First-principles data

- La3Rh7Ge2 [R-3m]: DFT-r2SCAN formation energy -0.78 eV per atom
- NaIn5Se8 [P-42m]: r²SCAN+rVV10 formation energy -0.74 eV per atom